Simulation summary

An Al atom (in CH3AlCl; bonded to C and Cl, and to N and Ti of the surface) of the adsorbed product of the step AlMe2Cl → AlMeCl* + Me* on clean TiN(100) surface (θ = 0.86 nm⁻²) was studied in PBEsol ΔSCF on r2SCAN+rVV10 geometries (remark: not checked against measurements; the program warned about the relaxation's electronic state; the product may have lower forms), where its Al 2p3/2 CLS (reference: Al bonded to 2 C and Cl in AlMe2Cl gas, WF of the adsorbate-free surface added) equals -4.51 eV.
A surface Al atom (bonded to 4 O and F, and to O of the adsorbate; 1.9 Å below the adsorbate-free surface's top heavy atom) beside intact adsorbed CO2 on amorphous Al₂O₃ with 7.2 F atoms/nm² (θ = 0.90 nm⁻²) was studied in r2SCAN ΔSCF on r2SCAN+rVV10 geometries (remark: its lab check passed, but had no case like this; one small patch, and a learned potential made the glass; the surface is metastable, as it has a lower form), where its Al 2p3/2 core-level shift with respect to the substrate line equals 0.97 eV, its Al 2p3/2 core-level shift excluding final-state screening, relative to the same line of the substrate equals 0.77 eV and its final-state contribution to the Al 2p3/2 core-level shift relative to the substrate peak equals 0.20 eV.
An Al atom (bonded to H and 2 C, and to Cl of the surface) of intact adsorbed AlHMe2 on Cl–Si(100)(2×1) with one Si–Cl bond per dimer atom (θ = 0.85 nm⁻²) was studied in r2SCAN ΔSCF on r2SCAN+rVV10 geometries (remark: not checked against measurements; at best metastable, as a reacted form is lower), where its core-level Al 2p3/2 binding-energy shift (relative to Al bonded to H and 2 C in gaseous AlHMe2) equals -1.77 eV, its initial-state part of the Al 2p3/2 shift (relative to Al bonded to H and 2 C in gaseous AlHMe2) equals 0.12 eV and its final-state (screening) part of the Al 2p3/2 shift (relative to Al bonded to H and 2 C in gaseous AlHMe2) equals -1.89 eV.
An Al atom (in AlCl2; bonded to 2 Cl, and to 2 N of the surface) of the adsorbed product of the step N-H* + AlCl3 → N-AlCl2* + HCl on NH₂-terminated α-cristobalite SiO₂(101) (4.9 NH₂/nm²) (θ = 0.61 nm⁻²) was studied in HSE06 ΔSCF on r2SCAN+rVV10 geometries (remark: not checked against measurements; one of several forms of this termination; the surface is metastable, as it has a lower form; the product may have lower forms), where its Al 2p3/2 chemical shift referenced to the aluminum atom bonded to 3 Cl in the free AlCl₃ molecule equals -3.71 eV.
Within PBEsol ΔSCF on r2SCAN+rVV10 geometries, a surface Al atom (bonded to 3 N; 2.0 Å below the adsorbate-free surface's top heavy atom) beside reacted ZnEt2 (split into C2H5Zn (on F) and C2H5 (on Al)) on (0001) surface of AlN with three fluorine atoms for every four outermost aluminum atoms (θ = 1.00 nm⁻²) (remark: its lab check passed, but had no case like this; the slab has an unscreened polarization field; the slab's own field lowers the top's lines by roughly 0.55 eV against the substrate's; other products may be lower; less sure, as electrons probably drifted into a level that the hole pulls down) is found to have an Al 2p3/2 core-level shift with respect to the substrate line of 0.79 eV.